In4Te2SeS, nanosheet; r2SCAN+rVV10 (remark: doubtful); IP 5.60 eV
Pt3SSe5, sheet; DFT (LDA) (remark: doubtful); IP 5.87 eV
NbSeSCl2, nanosheet, on the lattice of NbSeSBr2; PBE0@PBE; IP 5.91 eV
W2MoS6, nanosheet, -1% biaxial strain in its plane; rVV10; IP 5.86 eV